Task: estimate the DFT-r2SCAN result for Pd<sub>4</sub>Ni<sub>2</sub>P<sub>3</sub> in Amm2, no. 38.
Answer: bandwidth of hyperbolic dispersion 0.00 eV and mean ε2 over 800–2500 nm (interband only, no Drude term) 26

Task: estimate the DFT-r2SCAN result for Tm2O2(CN2) in P-3m1.
Answer: volume per atom 13.2 Å³/atom

Q: What does r²SCAN+U give for CrGaMgO<sub>4</sub> in P4<sub>1</sub>22, no. 91?
A: The net spin moment is 0.00 μB/atom.

Q: What does r²SCAN+U give for Ce<sub>2</sub>BaK<sub>3</sub>O<sub>6</sub> in C2/m, no. 12?
A: The Fermi-level DOS projected onto Ba 5d orbitals (per eV per Ba atom) is 0.030, the Fermi-level DOS projected onto Ce 5d orbitals (per eV per Ce atom) is 0.005, the Fermi-level DOS projected onto Ce 4f orbitals (per eV per Ce atom) is 4.47 and the Fermi-level DOS projected onto O 2p orbitals (per eV per O atom) is 0.009.